Calculations on the chromium titanium sulfide CrTi$_7$S$_{24}$ (Cm, monoclinic) with r²SCAN+rVV10 (remark: the magnetic order is undecided) yield a max. atomic moment of 2.27 Bohr magnetons, a volume magnetization μ$_{0M}$ of 0.04 T and an E(lowest non-FM order) − E(FM) of -2 meV per magnetic atom.
With r²SCAN+rVV10, we obtain for perovskite YVO$_3$ (Pnma, orthorhombic) an elongation ratio of the Wulff shape of 1.022, a flatness of the crystal's equilibrium form of 1.05, a weighted surface energy of the Wulff shape of 1.77 J m⁻², an E$_f$ of a 5 nm nanoparticle of -3.208 eV/atom and a sphericity Ψ of the equilibrium particle shape of 0.94.
With r2SCAN, we obtain for Sr$_3$Pd$_2$ intermetallic (R$\bar{3}$, rhombohedral) a calculated electronic band gap of 0.00 eV.
With r2SCAN, we obtain for NaNi5As3 (Cmcm) a ρ$_{calc}$ of 6.93 g/cc, an energy above the convex hull of competing phases of -14 meV atom⁻¹, an E$_{coh}$ of 4.02 eV/atom and a N(E$_F$) of 0.48 per eV per atom.
With RPBE, we obtain for the L12 ScPt$_3$ (111) surface (Pm$\bar{3}$m, cubic) a RPBE adsorption energy of O of 0.45 eV, a RPBE-calculated adsorption energy E$_{ads}$ for CO of -1.55 eV and a RPBE-calculated ΔE$_{ads}$(O) − ΔE$_{ads}$(CO) of 2.00 eV.
Calculations on defect chalcopyrite CdAl$_2$Te$_4$ with r2SCAN yield a ρ$_{calc}$ of 4.85 g/cc, an energy above the convex hull of competing phases of -22 meV atom⁻¹ and an E$_{coh}$ of 3.06 eV/atom. Experimentally, CdAl2Te4 (I-4) has a density of 5.1 g/cm³ (defect chalcopyrite (uncertain)).
With the study of a defect (r²SCAN+rVV10, against HSE06's band edges), we obtain for the S$_{i}$ defect in scandium(III) telluride (Sc$_2$Te$_3$) (Fddd, orthorhombic) a mid-gap defect formation energy in the most favourable chemical-potential limit of 1.87 eV and an interstitial formation energy at mid-gap (elemental reference) of 0.58 eV.
With r2SCAN, we obtain for Sm2RhAl4Ge2 (I4/mmm) a ρ$_{calc}$ of 6.18 g/cc, an energy above the convex hull of competing phases of -43 meV atom⁻¹ and a N(E$_F$) of 0.23 per eV per atom.
Calculations on the (100) surface of Zr6CN2 (C2/m) with r2SCAN yield an electron work function of 3.24 eV.
Calculations on Ag$_{16}$HgCd$_7$Si$_8$S$_{32}$ (Cm, monoclinic) with HSEsol yield a magnetization M of 0.00 Bohr magnetons per atom.
With the study of adsorption in HSE06+D4 (starting from r²SCAN+rVV10's structures), we obtain for a (100)-oriented surface of strontium bismuth selenide Sr$_2$Bi$_2$Se$_5$ (Pnma, orthorhombic) (slab: large) a CO adsorption energy (HSE06+D4) of -0.36 eV.
Calculations on a (021)-oriented surface of zirconium titanium nitride ZrTi$_2$N (Cmmm, orthorhombic) with r2SCAN yield a surface energy γ of 2.26 J m⁻².
With r²SCAN+rVV10, we obtain for AgPbSbTe$_3$ (P3m1, trigonal) a heat of formation of -0.21 eV/atom.
With r2SCAN, we obtain for HfRhGa2 (Cmcm) a shear modulus of 64 GPa and a Young's modulus (Y) of 170 GPa.
With r2SCAN, we obtain for Na$_2$AuBi intermetallic (Cmcm, orthorhombic) a shear modulus of 13 GPa and a Young's modulus (Y) of 34 GPa.
Calculations on the (10-17) surface of NaBi2FeO6 (R3) with r²SCAN+U yield a surface energy γ of 0.69 J m⁻².
Calculations on BTe (P63/mmc) with r²SCAN+rVV10 yield a heat of formation of 0.16 eV/atom.
Calculations on the (0001) surface of NbGe2 (P6222) with RPBE (remark: on (0001), next to Ge and Nb, at a higher saddle than the lowest, with the bond at 1.94 Å) yield a transition-state energy E$_{TS}$ for dissociative adsorption of N$_2$ with the RPBE functional of 2.046 eV.
With GW (G0W0 from r²SCAN), we obtain for Sr$_3$Si$_2$As$_4$ (C2/c, monoclinic) (start: r²SCAN) a calculated electronic band gap of 1.92 eV.
Calculations on Zn$_2$SnGeP$_4$ (I$\bar{4}$, tetragonal) with r2SCAN yield a shear modulus of 49 GPa and a Young's modulus (Y) of 121 GPa.
With r2SCAN, we obtain for a (105)-oriented surface of Fe$_2$Co$_2$Al intermetallic (I4/mmm, tetragonal) a surface energy γ of 2.47 J m⁻².
Calculations on TbNb2Al4 (I4/mmm) with r2SCAN (remark: 4f levels left out) yield a calculated electronic band gap of 0.00 eV.
Calculations on interstitial N in Ta3W5 (Im-3m) with revTPSS yield a binding energy of a single interstitial N atom of 0.44 eV, a volume change on inserting one N atom of 7.4 Å^3 and a change in total magnetic moment of the cell on adding one N atom of 0.00 Bohr magnetons.
Calculations on Sc5MgAl4 (P4/mmm) with r2SCAN yield a magnetization M of 0.00 Bohr magnetons per atom.
Calculations on SmAuPb (P63/mmc) with r2SCAN yield an atomic volume of 25.6 Å³ per atom.
With r2SCAN, we obtain for a (100)-oriented surface of CaCo$_2$Ga$_3$ intermetallic (Cmcm, orthorhombic) (remark: on the CaGa side of (100), N next to Ca, H to Ca and Ga) a r2SCAN NH$_3$* dissociation barrier of 0.66 eV and a r2SCAN TS energy for NH$_3$ dissociation relative to the gas-phase molecule and clean surface of -0.177 eV.
With r2SCAN, we obtain for a (112)-oriented surface of manganese boride Mn$_5$B$_3$ (I4/mcm, tetragonal) a surface energy γ of 2.76 J m⁻².
Calculations on Ca$_8$Nb$_7$O$_{20}$(PO$_6$)(O$_2$)$_3$ (P1, triclinic) with r2SCAN yield a ρ$_{calc}$ of 3.79 g/cc, an energy above the convex hull of competing phases of 119 meV atom⁻¹ and an E$_{coh}$ of 6.05 eV/atom.
Calculations on Li2Mg4Zn3 (P-3m1) with r2SCAN yield a shear modulus of 35 GPa and a Young's modulus (Y) of 84 GPa.
Calculations on Ba$_6$SnSbN$_2$ (P$\bar{6}$m2, hexagonal) with r2SCAN yield a max. atomic moment of 0.35 Bohr magnetons, a volume magnetization μ$_{0M}$ of 0.03 T, a magnitude of the spin polarization at the Fermi level of 72 % and an E(lowest non-FM order) − E(FM) of 6 meV per magnetic atom.
With PBE0, we obtain for Ba$_4$CaZnSi$_8$B$_4$O$_{28}$ (Cm, monoclinic) a calculated smallest valence-to-conduction band separation at the same k-point of 7.21 eV, a ρ$_{calc}$ of 3.77 g/cc and an energy above the convex hull of competing phases of 8 meV atom⁻¹.
Calculations on thortveitite-type indium disilicate with r2SCAN yield a ρ$_{calc}$ of 5.01 g/cc, an energy above the convex hull of competing phases of -22 meV atom⁻¹ and an E$_{coh}$ of 5.60 eV/atom. In experiments on In2Si2O7 (C2/m), the density is 5112 kg/m³.